Computed values

Cu2Ge in P4/nmm was studied in r²SCAN, where its DOS near EF (about ±0.4 eV) equals 0.319 states/eV per atom.

Within HSE12s, substitutional niobium on the titanium site (Nb_{Ti}) (site 2 of 2) in Ti₃MoCo₂Si₃ in Amm2 (1 in every 12 substituted) is found to have a DOS near EF (about ±0.4 eV) of 0.347 states/eV per atom.